DD-PBE0 on HSE06 geometries gives a substitutional N impurity at the O site paired with a substitutional N impurity at the O site (N(O)–N(O)) in tetragonal germania (charge -1, spin 1/2, about C1 symmetry, nucleus: Ge with 5 O at 1.89 to 1.90 Å and 1 N at 1.92 Å, 1.92 Å from the atom with the most spin) a ⁷³Ge quadrupolar coupling constant of -16.9 MHz and a site spin magnetisation (Voronoi-cell integration) of -0.005 electrons.